Task: estimate the LDA on r2SCAN+rVV10 geometries result for a free-standing (001) slab of monoclinic (P21/c) Hf0.5Zr0.5O2 with 6 cation layers (Hf and Zr in alternate planes, 2×1 cell, bare, doped with 2 Y for Hf and 1 O vacancy per 53 Å² cell, dopants in the second cation layer at the face with the lower vacuum level before doping) (remark: not checked against measurements).
Answer: solution energy relative to bixbyite Y2O3 and monoclinic HfO2 0.376 eV per Y and vacuum-level shift on doping at the face where the level was initially higher minus that at the face where it was initially lower -0.56 eV